NiTa2 (space group No. 69)
functional: PBEsol+DMFT
largest lasting moment of a d shell in the paramagnet: 0.065 μB
largest instantaneous moment of a d shell: 1.044 μB
mass enhancement of the quasiparticles: 1.093

CN2Nb3W (space group No. 44)
functional: hybrid DFT (HSE06)
calculated band gap: 0.00 eV

TaTe6Zr2 (space group No. 164)
functional: r2SCAN+D3(BJ)
remark: without LO-TO splitting
top optical phonon: 235 cm-1

NbP2 (space group C2/m)
functional: DFT (r2SCAN)
energy of formation: -0.77 eV/atom